Calculated properties

| Crystal | Space group | Functional | Remark | Self-trapping energy for holes [eV] |
|---|---|---|---|---|
| monoclinic OsSbTe | P21/c, monoclinic | r²SCAN | no self-trapped carrier was found | 0.00 |